Computed values

formula & space group & functional & energy of formation [eV/atom] \\
\hline
K2Li2SrP2 & R-3m & MACE-MPA-0 (machine-learned potential) & -0.60 \\